DFT results

amorphous B0.9Al0.1O1.5 on monolayer MoS2 by dielectric-dependent PBE0 (remark: a learned potential made the glass; this method failed its lab check) => calculated energy gap of the insulator 10.032 eV
gallium nitride/a-Zr0.6Hf0.4O1.22N0.52 interface by dielectric-dependent PBE0 (remark: a learned potential made the glass) => calculated energy gap of the insulator 3.941 eV
amorphous Al0.8Si0.2O1.6 on GaN by dielectric-dependent PBE0 (remark: a learned potential made the glass) => calculated energy gap of the insulator 7.533 eV
gallium nitride/a-Dy0.7Mg0.3O1.35 interface by dielectric-dependent PBE0 (remark: a learned potential made the glass; 4f levels left out) => calculated energy gap of the insulator 5.577 eV
gallium nitride/a-Si0.7Ba0.3O1.7 interface by dielectric-dependent PBE0 (remark: a learned potential made the glass) => calculated energy gap of the insulator 7.669 eV
gallium nitride/a-Al0.7Ta0.3O1.8 interface by dielectric-dependent PBE0 (remark: a learned potential made the glass) => calculated energy gap of the insulator 6.643 eV
4H-SiC/a-P0.7La0.3O2.2 interface by dielectric-dependent PBE0 (remark: a learned potential made the glass) => calculated energy gap of the insulator 8.748 eV
silicon/a-Hf2Ta2O9 interface by dielectric-dependent PBE0 (remark: a learned potential made the glass; this method failed its lab check) => calculated energy gap of the insulator 5.878 eV
Si3Ge/a-Al2O3 interface by dielectric-dependent PBE0 (remark: a learned potential made the glass; this method failed its lab check) => calculated energy gap of the insulator 7.250 eV
tungsten diselenide monolayer/a-Ga2O3 interface by dielectric-dependent PBE0 (remark: a learned potential made the glass; this method failed its lab check) => calculated energy gap of the insulator 4.686 eV
4H-SiC/a-Sn0.8Lu0.2O1.9 interface by dielectric-dependent PBE0 (remark: a learned potential made the glass) => calculated energy gap of the insulator 3.333 eV
amorphous Hf0.7Mg0.3O1.7 on 4H-SiC by dielectric-dependent PBE0 (remark: a learned potential made the glass) => calculated energy gap of the insulator 6.089 eV
gallium nitride/a-Hf0.7Ga0.3O1.13N0.48 interface by dielectric-dependent PBE0 (remark: a learned potential made the glass) => calculated energy gap of the insulator 4.529 eV
gallium nitride/a-Al0.8Sn0.2O1.37N0.15 interface by dielectric-dependent PBE0 (remark: a learned potential made the glass) => calculated energy gap of the insulator 4.854 eV
AlGaAs2/a-Ga2O3 interface by dielectric-dependent PBE0 (remark: a learned potential made the glass; this method failed its lab check) => calculated energy gap of the insulator 4.686 eV
germanium/a-SiO1.71N0.19 interface by dielectric-dependent PBE0 (remark: a learned potential made the glass; this method failed its lab check) => calculated energy gap of the insulator 8.546 eV
gallium nitride/a-Hf0.6Si0.4O1.45N0.36 interface by dielectric-dependent PBE0 (remark: a learned potential made the glass) => calculated energy gap of the insulator 5.738 eV
InAlAs2/a-Si3N4 interface by dielectric-dependent PBE0 (remark: a learned potential made the glass; this method failed its lab check) => calculated energy gap of the insulator 4.655 eV
gallium nitride/a-B0.8Ta0.2O1.7 interface by dielectric-dependent PBE0 (remark: a learned potential made the glass) => calculated energy gap of the insulator 7.527 eV
amorphous Zr0.6Mg0.4O1.6 on Si by dielectric-dependent PBE0 (remark: a learned potential made the glass; this method failed its lab check) => calculated energy gap of the insulator 6.003 eV
gallium nitride/a-Hf0.9Sc0.1O1.95 interface by dielectric-dependent PBE0 (remark: a learned potential made the glass) => calculated energy gap of the insulator 6.060 eV
4H-SiC/a-Al0.5La0.5O1.29N0.14 interface by dielectric-dependent PBE0 (remark: a learned potential made the glass) => calculated energy gap of the insulator 5.157 eV
gallium nitride/a-SnO2 interface by dielectric-dependent PBE0 (remark: a learned potential made the glass) => calculated energy gap of the insulator 2.888 eV
4H-SiC/a-Ti0.9Ta0.1O1.76N0.2 interface by dielectric-dependent PBE0 (remark: a learned potential made the glass) => calculated energy gap of the insulator 4.018 eV
4H-SiC/a-Mg0.9Ge0.1O1.1 interface by dielectric-dependent PBE0 (remark: a learned potential made the glass) => calculated energy gap of the insulator 5.743 eV
amorphous AlTaO4 on monolayer WS2 by dielectric-dependent PBE0 (remark: a learned potential made the glass; this method failed its lab check) => calculated energy gap of the insulator 6.361 eV
gallium nitride/a-Zn0.9Mg0.1O interface by dielectric-dependent PBE0 (remark: a learned potential made the glass) => calculated energy gap of the insulator 3.063 eV
amorphous La0.9Sr0.1O1.45 on Si by dielectric-dependent PBE0 (remark: a learned potential made the glass; this method failed its lab check) => calculated energy gap of the insulator 4.708 eV
silicon/a-Al0.8Hf0.2O1.6 interface by dielectric-dependent PBE0 (remark: a learned potential made the glass; this method failed its lab check) => calculated energy gap of the insulator 7.077 eV
amorphous Zr0.7Ca0.3O1.7 on Si3Ge by dielectric-dependent PBE0 (remark: a learned potential made the glass; this method failed its lab check) => calculated energy gap of the insulator 5.947 eV
4H-SiC/a-Y0.7Al0.3O1.29N0.14 interface by dielectric-dependent PBE0 (remark: a learned potential made the glass) => calculated energy gap of the insulator 5.082 eV
silicon/a-La0.8Si0.2O1.6 interface by dielectric-dependent PBE0 (remark: a learned potential made the glass; this method failed its lab check) => calculated energy gap of the insulator 5.837 eV